Simulation summary

Compound & Space group & Case & Functional & Isotropic ¹¹B hyperfine coupling a [MHz] & Axial ¹¹B hyperfine coupling b (A∥ = a + 2b) [MHz] & Quadrupole coupling eQVzz/h of ¹¹B [MHz] & Net spin on the atom (in its Voronoi cell) [electrons] \\
\hline
h-BN & P63/mmc & B on N's site next to N on B's site, at the measured lattice, charge +1, spin 1/2, about Cs symmetry, nucleus: B with 3 N at 1.39 to 1.55 Å, 2.45 Å from the atom with the most spin & PBEsol on HSE06 geometries & -6.58 & -1.10 & 3.07 & 0.012 \\